DFT results

Crystal & Symmetry & Method & Mean distance from the S site to its first shell of neighbours [Å] \\
\hline
GaAlIn₂S₆ & Cm, monoclinic & GGA-PBE & 2.465 \\